Relaxed structures from a DFT study of N on As's site at the perfect screw dislocation in GaAs (F-43m)

They can include metastable forms and reference structures, such as a clean host or a free molecule. Learned potentials proposed many of the starting structures, and made any amorphous part.

The defect in the dipole's cell (As287Ga288N), relaxed in r2SCAN:
576
Lattice="21.2493 -19.6576 2.0034 20.655 19.6576 -2.0062 0 0 16.0337" pbc="T T T"
Ga 30.113 10.221 -0.974
As 13.838 9.358 -0.752
As 27.785 9.442 -0.765
Ga 13.834 6.902 -0.68
As 25.479 6.169 -0.576
Ga 16.153 10.184 -0.598
Ga 23.128 10.256 -0.573
As 16.152 12.639 -0.56
Ga 25.432 13.554 -0.596
As 18.512 6.125 -0.509
Ga 20.825 6.962 -0.494
As 20.813 9.419 -0.534
As 23.115 12.715 -0.509
Ga 18.46 13.477 -0.471
Ga 18.543 3.671 -0.364
As 18.435 15.93 -0.32
Ga 20.732 16.784 -0.292
Ga 40.699 0.399 0.027
As 20.644 19.234 -0.027
Ga 5.78 0.486 0.115
As 25.712 -3.65 0.379
Ga 14.121 -2.955 0.384
Ga 30.326 0.309 0.369
As 5.681 2.927 0.387
Ga 28.025 -2.807 0.461
Ga 35.914 3.547 0.452
As 33.607 2.636 0.627
Ga 7.997 3.704 0.621
As 11.852 -3.883 0.695
As 8.004 6.171 0.732
As 30.42 -6.91 0.828
Ga 11.811 -6.301 0.775
Ga 31.295 6.929 0.897
As 10.333 9.415 0.976
As 31.294 9.393 0.98
As 9.461 -6.978 1.119
Ga 10.324 6.953 1.059
Ga 32.722 -6.094 1.201
Ga 28.997 3.742 1.21
As 28.961 6.186 1.182
Ga 12.663 10.187 1.209
As 32.711 -3.62 1.273
As 12.723 2.789 1.33
Ga 26.624 10.268 1.28
As 15.015 6.096 1.37
Ga 24.312 6.988 1.436
As 17.324 9.38 1.422
As 24.301 9.447 1.412
As 26.618 12.733 1.358
Ga 14.982 13.445 1.438
Ga 7.038 -2.768 1.529
Ga 15.028 3.637 1.519
As 21.996 6.153 1.517
Ga 17.331 6.923 1.472
Ga 19.637 10.216 1.472
As 19.626 12.671 1.526
Ga 21.935 13.513 1.521
As 4.737 -3.642 1.585
Ga 35.03 -2.928 1.624
As 26.684 2.893 1.556
As 10.708 -0.566 1.663
As 19.715 2.851 1.675
Ga 22.021 3.696 1.656
As 21.897 15.967 1.683
Ga 12.942 0.372 1.919
Ga 26.684 0.427 1.856
As 34.903 -0.483 1.955
As 17.506 -0.449 2.022
As 24.394 -0.394 1.958
Ga 2.268 0.439 2.007
Ga 19.802 0.402 1.962
Ga 37.209 0.368 2.029
As 6.95 -0.331 2.099
As 19.992 -16.808 2.3
Ga 22.296 -15.953 2.312
As 22.206 -3.688 2.283
Ga 17.571 -2.903 2.274
Ga 24.512 -2.835 2.318
As 22.278 -13.498 2.448
As 19.925 -6.991 2.443
Ga 22.237 -6.144 2.443
As 15.269 -3.751 2.405
As 37.159 2.809 2.402
Ga 4.525 3.733 2.409
Ga 17.602 -12.768 2.499
Ga 24.59 -12.657 2.519
As 17.612 -10.301 2.548
As 24.594 -10.199 2.547
Ga 19.927 -9.452 2.495
Ga 15.279 -6.209 2.542
As 15.287 -13.626 2.602
As 26.919 -6.896 2.602
As 29.288 -3.618 2.601
Ga 10.609 -2.915 2.615
Ga 26.908 -9.35 2.678
As 9.169 3.017 2.724
Ga 32.476 3.615 2.723
Ga 12.966 -9.488 2.762
As 12.969 -7.034 2.775
Ga 29.252 -6.08 2.78
As 32.475 6.087 2.841
Ga 30.038 0.59 2.954
Ga 30.117 10.237 3.033
Ga 9.068 0.611 3.07
As 11.518 6.115 3.133
As 33.919 -7.02 3.199
Ga 8.29 -6.105 3.187
As 30.126 3.004 3.227
Ga 11.518 3.647 3.229
Ga 27.799 6.98 3.236
Ga 31.604 -2.899 3.345
Ga 13.838 6.92 3.334
As 13.83 9.38 3.264
As 27.792 9.443 3.25
As 8.312 -3.631 3.363
As 25.478 6.176 3.431
Ga 16.152 10.186 3.413
Ga 23.125 10.249 3.434
Ga 25.428 13.545 3.404
Ga 25.504 3.719 3.546
As 18.504 6.114 3.499
Ga 20.819 6.955 3.512
As 20.809 9.412 3.474
As 16.147 12.641 3.455
As 23.113 12.706 3.498
Ga 18.456 13.48 3.541
As 36.234 -3.762 3.593
As 16.216 2.817 3.585
Ga 18.531 3.657 3.645
Ga 38.525 -2.908 3.709
Ga 3.541 -2.833 3.65
As 23.195 2.885 3.674
As 18.431 15.935 3.698
Ga 20.728 16.79 3.724
As 27.912 -0.344 3.878
Ga 23.258 0.434 3.94
As 38.452 -0.458 3.971
As 3.376 -0.394 3.995
As 20.973 -0.422 3.983
Ga 16.265 0.375 3.967
Ga 40.739 0.4 4.014
As 20.631 19.238 4.007
As 13.936 -0.478 4.07
Ga 33.908 0.347 4.086
Ga 5.644 0.441 4.079
As 23.471 -16.77 4.291
Ga 18.811 -16.001 4.336
As 18.739 -3.725 4.291
Ga 21.04 -2.873 4.257
As 31.67 -0.575 4.348
Ga 18.762 -6.182 4.441
As 25.7 -3.637 4.384
Ga 14.077 -2.926 4.391
Ga 28.011 -2.778 4.443
As 5.701 2.91 4.398
As 18.795 -13.544 4.481
As 25.756 -13.471 4.53
Ga 21.107 -12.698 4.461
As 21.103 -10.24 4.501
Ga 23.418 -9.398 4.535
As 16.454 -7.024 4.531
As 23.413 -6.94 4.473
Ga 35.975 3.624 4.467
Ga 14.138 -12.775 4.646
Ga 16.455 -9.482 4.568
Ga 25.73 -6.096 4.561
As 33.675 2.774 4.644
Ga 28.07 -12.648 4.7
As 14.145 -10.319 4.717
As 28.075 -10.197 4.705
As 11.744 -3.664 4.68
Ga 7.99 3.837 4.683
As 30.414 -6.964 4.848
Ga 11.76 -6.152 4.775
As 7.982 6.258 4.758
Ga 30.401 -9.416 4.934
Ga 31.291 6.931 4.903
As 10.336 9.416 4.993
As 31.292 9.395 4.984
As 9.453 -6.953 5.134
Ga 10.328 6.96 5.07
Ga 32.767 -6.294 5.204
As 28.964 6.168 5.218
As 32.808 -3.881 5.279
Ga 28.959 3.705 5.314
Ga 12.665 10.18 5.253
Ga 26.613 10.276 5.282
As 12.717 2.741 5.371
As 15.007 6.084 5.383
Ga 24.307 6.986 5.444
As 17.322 9.375 5.432
As 24.298 9.444 5.42
As 26.604 12.732 5.368
Ga 7.057 -2.81 5.504
Ga 15.025 3.617 5.539
As 21.993 6.153 5.523
Ga 17.327 6.916 5.483
Ga 19.638 10.215 5.481
As 19.628 12.673 5.535
Ga 14.981 13.441 5.459
Ga 21.941 13.517 5.528
As 4.743 -3.657 5.586
Ga 35.076 -2.963 5.607
As 26.648 2.915 5.57
Ga 9.031 0.559 5.679
As 19.716 2.851 5.68
Ga 22.022 3.699 5.659
As 21.908 15.974 5.69
Ga 26.728 0.469 5.846
Ga 19.79 0.401 5.937
As 17.505 -0.457 5.967
As 35.134 -0.516 5.976
As 6.822 -0.388 6.032
As 24.424 -0.382 5.97
Ga 37.372 0.368 6.042
Ga 12.849 0.333 6.136
Ga 2.269 0.439 6.058
As 19.999 -16.81 6.304
Ga 22.3 -15.96 6.315
As 22.208 -3.682 6.297
Ga 17.564 -2.908 6.269
Ga 24.512 -2.825 6.331
As 15.264 -3.759 6.386
As 37.189 2.806 6.402
Ga 4.522 3.732 6.394
As 22.281 -13.504 6.455
Ga 17.625 -12.737 6.51
Ga 24.592 -12.661 6.529
Ga 19.935 -9.438 6.507
As 19.928 -6.981 6.457
Ga 15.279 -6.215 6.537
Ga 22.239 -6.137 6.456
As 15.315 -13.573 6.619
As 17.623 -10.278 6.561
As 24.586 -10.207 6.555
As 26.9 -6.926 6.604
As 29.225 -3.654 6.583
Ga 12.964 -9.487 6.736
Ga 26.904 -9.382 6.68
As 12.962 -7.029 6.723
As 9.163 2.875 6.658
Ga 29.222 -6.109 6.778
Ga 10.609 -3.014 6.827
Ga 32.444 3.63 6.771
As 31.643 -0.596 6.92
As 32.464 6.098 6.852
Ga 30.113 10.229 7.043
As 10.693 -0.587 7.085
As 11.503 6.112 7.141
Ga 8.271 -6.112 7.207
Ga 31.566 -3.023 7.164
Ga 11.474 3.648 7.207
Ga 27.779 7.019 7.235
As 33.917 -7.032 7.27
As 30.119 2.892 7.289
Ga 13.832 6.906 7.348
As 13.832 9.364 7.288
As 27.781 9.465 7.252
As 8.271 -3.652 7.403
As 25.473 6.179 7.441
Ga 16.152 10.181 7.424
Ga 23.131 10.255 7.443
Ga 25.434 13.55 7.421
As 18.515 6.124 7.51
Ga 20.828 6.961 7.524
As 20.815 9.417 7.484
As 16.149 12.634 7.468
As 23.117 12.714 7.509
As 36.22 -3.767 7.619
As 16.244 2.821 7.601
Ga 25.493 3.724 7.585
Ga 18.457 13.477 7.551
Ga 38.513 -2.911 7.729
Ga 3.556 -2.826 7.655
As 23.184 2.887 7.684
Ga 18.547 3.67 7.655
As 18.429 15.931 7.709
Ga 20.727 16.785 7.731
As 27.754 -0.404 7.931
Ga 33.792 0.302 7.9
Ga 23.229 0.436 7.934
As 38.444 -0.465 8.044
As 3.47 -0.382 8.018
As 20.934 -0.418 7.986
Ga 16.434 0.383 7.972
As 20.63 19.233 8.016
As 14.19 -0.5 8.058
Ga 40.721 0.399 8.056
Ga 5.776 0.486 8.137
Ga 29.951 0.583 8.229
As 23.466 -16.767 8.306
Ga 18.829 -15.993 8.346
As 18.726 -3.717 8.299
Ga 21.03 -2.868 8.265
As 25.692 -3.657 8.39
Ga 14.124 -2.953 8.402
As 5.68 2.927 8.408
As 18.806 -13.539 8.489
As 25.758 -13.469 8.543
Ga 21.113 -12.697 8.468
As 21.106 -10.241 8.509
Ga 23.418 -9.401 8.545
As 16.443 -7.013 8.542
As 23.409 -6.947 8.483
Ga 18.755 -6.175 8.451
Ga 28.008 -2.822 8.487
Ga 35.969 3.598 8.458
Ga 16.448 -9.473 8.579
Ga 25.723 -6.108 8.569
As 33.665 2.723 8.625
Ga 7.996 3.706 8.642
Ga 14.132 -12.751 8.659
Ga 28.065 -12.626 8.744
As 14.128 -10.286 8.726
As 28.072 -10.178 8.73
As 11.854 -3.88 8.711
Ga 11.814 -6.298 8.792
As 8.004 6.174 8.754
Ga 30.403 -9.403 8.947
As 30.401 -6.945 8.852
Ga 31.296 6.949 8.92
As 10.33 9.422 9.004
As 31.297 9.409 8.999
As 9.463 -6.971 9.136
Ga 10.324 6.958 9.082
Ga 32.714 -6.16 9.216
As 28.947 6.255 9.217
Ga 12.652 10.22 9.247
As 32.708 -3.7 9.279
As 12.725 2.79 9.349
Ga 28.962 3.834 9.282
Ga 26.624 10.27 9.307
As 15.016 6.098 9.392
As 17.324 9.381 9.444
As 24.302 9.449 9.433
As 26.62 12.734 9.379
Ga 7.039 -2.768 9.547
Ga 15.029 3.638 9.538
As 21.999 6.153 9.537
Ga 17.333 6.924 9.491
Ga 24.314 6.992 9.459
Ga 19.639 10.216 9.49
As 19.625 12.671 9.546
Ga 14.969 13.461 9.455
Ga 21.935 13.512 9.539
As 4.739 -3.644 9.604
Ga 35.024 -2.927 9.606
As 26.673 2.904 9.574
As 10.71 -0.566 9.681
As 19.721 2.852 9.697
Ga 22.028 3.696 9.679
As 21.896 15.966 9.703
Ga 12.945 0.373 9.937
Ga 26.612 0.436 9.901
As 34.874 -0.495 9.964
As 17.513 -0.448 10.044
As 24.343 -0.396 9.985
Ga 2.258 0.438 10.038
Ga 19.811 0.404 9.991
Ga 37.187 0.359 10.045
As 6.951 -0.331 10.117
As 19.999 -16.808 10.321
Ga 22.3 -15.952 10.332
As 22.204 -3.687 10.302
Ga 17.575 -2.902 10.294
Ga 24.51 -2.835 10.34
As 15.273 -3.748 10.423
As 37.154 2.804 10.418
Ga 4.524 3.737 10.43
As 22.279 -13.498 10.467
Ga 17.621 -12.747 10.515
Ga 24.59 -12.657 10.538
Ga 19.933 -9.443 10.514
As 19.926 -6.985 10.462
Ga 22.237 -6.141 10.465
As 15.308 -13.591 10.615
As 17.62 -10.286 10.566
As 24.591 -10.199 10.566
As 26.909 -6.899 10.617
Ga 15.283 -6.205 10.561
As 29.266 -3.618 10.595
Ga 10.611 -2.914 10.633
Ga 26.902 -9.351 10.696
As 9.171 3.019 10.741
Ga 12.97 -9.479 10.78
As 12.973 -7.027 10.793
Ga 29.233 -6.071 10.791
Ga 30.105 0.57 10.76
Ga 32.478 3.623 10.758
As 32.481 6.092 10.853
Ga 9.07 0.612 11.086
Ga 30.119 10.238 11.058
Ga 8.292 -6.104 11.206
As 30.138 2.97 11.212
Ga 11.519 3.65 11.248
As 11.519 6.119 11.152
As 33.892 -6.978 11.26
Ga 31.574 -2.808 11.265
Ga 27.8 6.989 11.29
As 13.828 9.393 11.286
As 27.793 9.45 11.284
As 8.314 -3.631 11.38
Ga 13.837 6.93 11.352
Ga 16.15 10.198 11.43
Ga 25.429 13.544 11.424
As 18.506 6.113 11.518
As 25.48 6.179 11.457
Ga 20.821 6.955 11.531
As 20.811 9.411 11.492
Ga 23.126 10.249 11.454
As 16.139 12.653 11.471
As 23.115 12.705 11.515
As 36.2 -3.749 11.605
As 16.219 2.814 11.601
Ga 25.516 3.722 11.576
Ga 18.45 13.486 11.556
Ga 38.494 -2.902 11.729
Ga 3.54 -2.836 11.668
As 23.206 2.885 11.702
Ga 18.533 3.657 11.664
As 18.417 15.941 11.712
Ga 20.717 16.79 11.74
As 27.949 -0.305 11.84
As 38.379 -0.456 12.024
As 3.378 -0.395 12.015
As 20.986 -0.418 12.019
Ga 16.267 0.374 11.986
Ga 23.276 0.436 11.993
As 20.62 19.239 12.022
As 13.938 -0.479 12.088
Ga 33.705 0.274 12.082
Ga 5.646 0.443 12.097
Ga 40.686 0.397 12.051
As 23.469 -16.768 12.314
As 18.745 -3.722 12.312
Ga 21.048 -2.871 12.281
As 31.491 -0.622 12.279
Ga 18.807 -16.004 12.354
As 25.723 -3.619 12.396
Ga 14.079 -2.926 12.409
As 5.703 2.913 12.416
As 18.796 -13.545 12.499
As 25.759 -13.464 12.549
Ga 21.107 -12.696 12.48
As 21.107 -10.237 12.52
As 23.423 -6.931 12.492
Ga 18.765 -6.179 12.461
Ga 28.035 -2.725 12.457
Ga 35.943 3.601 12.482
Ga 16.458 -9.478 12.587
Ga 23.423 -9.389 12.555
As 16.457 -7.021 12.55
Ga 25.741 -6.075 12.581
Ga 14.145 -12.77 12.664
Ga 28.072 -12.634 12.72
As 14.149 -10.315 12.734
As 28.08 -10.179 12.722
As 11.745 -3.663 12.699
As 33.65 2.731 12.661
Ga 7.992 3.842 12.699
Ga 11.762 -6.151 12.794
As 7.985 6.266 12.774
As 30.416 -6.92 12.862
Ga 31.294 6.915 12.925
Ga 30.402 -9.378 12.954
As 10.337 9.434 13.005
As 31.293 9.382 13.004
Ga 10.329 6.974 13.084
As 9.454 -6.952 13.154
As 28.984 6.108 13.243
Ga 32.737 -6.149 13.258
As 32.72 -3.709 13.339
Ga 29.016 3.618 13.346
Ga 12.659 10.217 13.264
Ga 26.613 10.278 13.311
As 12.718 2.74 13.386
As 15.01 6.081 13.393
As 17.323 9.378 13.444
As 24.298 9.443 13.441
As 26.604 12.733 13.39
Ga 7.058 -2.81 13.52
As 21.992 6.153 13.543
Ga 17.327 6.919 13.497
Ga 24.307 6.984 13.469
Ga 19.638 10.216 13.496
As 19.628 12.674 13.547
Ga 14.974 13.467 13.474
Ga 21.94 13.517 13.543
As 4.745 -3.658 13.603
Ga 35.025 -2.941 13.617
As 26.675 2.905 13.596
Ga 15.025 3.614 13.553
Ga 9.034 0.56 13.694
As 19.716 2.851 13.699
Ga 22.023 3.698 13.679
As 21.908 15.974 13.7
Ga 26.841 0.463 13.877
As 17.505 -0.458 13.988
As 34.942 -0.514 14.032
As 6.826 -0.388 14.046
As 24.502 -0.374 14.011
Ga 19.79 0.4 13.963
Ga 37.217 0.349 14.093
Ga 2.261 0.44 14.072
Ga 12.847 0.333 14.151
As 19.985 -16.81 14.328
Ga 22.292 -15.958 14.336
As 22.225 -3.675 14.317
Ga 17.564 -2.909 14.288
Ga 24.536 -2.821 14.348
As 15.264 -3.76 14.404
As 37.151 2.794 14.427
Ga 4.522 3.736 14.409
As 22.284 -13.498 14.474
Ga 17.616 -12.746 14.527
Ga 24.598 -12.645 14.547
Ga 19.935 -9.439 14.525
As 19.933 -6.979 14.475
Ga 22.247 -6.133 14.474
As 15.306 -13.589 14.635
As 17.622 -10.284 14.579
As 24.605 -10.185 14.572
As 26.949 -6.867 14.62
Ga 15.278 -6.217 14.556
As 29.321 -3.501 14.596
Ga 26.927 -9.336 14.697
As 12.961 -7.034 14.742
As 9.165 2.876 14.672
Ga 12.963 -9.493 14.756
Ga 29.279 -5.987 14.791
Ga 10.608 -3.015 14.844
Ga 32.432 3.593 14.789
As 32.466 6.069 14.872
As 10.692 -0.587 15.101
Ga 8.271 -6.112 15.226
Ga 31.618 -2.513 15.245
Ga 11.474 3.648 15.22
As 11.504 6.112 15.152
Ga 27.795 6.988 15.246
As 33.906 -6.986 15.284
As 30.184 2.689 15.312
As 8.27 -3.653 15.42
As 36.199 -3.742 15.633
As 16.241 2.82 15.616
Ga 25.501 3.711 15.602
Ga 38.495 -2.909 15.745
Ga 3.556 -2.826 15.668
As 23.188 2.884 15.701
N 31.795 -0.68 15.754
Ga 23.256 0.431 15.95
As 38.415 -0.462 16.045
As 3.476 -0.381 16.024
As 20.951 -0.417 16.003
As 27.965 -0.385 15.983
Ga 33.501 0.117 16.016
Ga 16.427 0.382 15.987
As 14.185 -0.502 16.074
As 23.465 -16.765 16.322
As 18.728 -3.718 16.316
Ga 21.034 -2.868 16.28
Ga 18.8 -16.006 16.367
As 18.794 -13.549 16.506
Ga 21.106 -12.701 16.485
As 21.107 -10.243 16.526
As 23.421 -6.942 16.499
Ga 18.754 -6.177 16.467
As 25.762 -13.463 16.558
Ga 16.444 -9.479 16.597
Ga 23.421 -9.398 16.561
As 16.442 -7.018 16.559
Ga 25.739 -6.102 16.584
Ga 14.126 -12.768 16.678
As 14.126 -10.299 16.744
As 28.081 -10.162 16.745
Ga 28.069 -12.615 16.759
Ga 30.41 -9.376 16.957
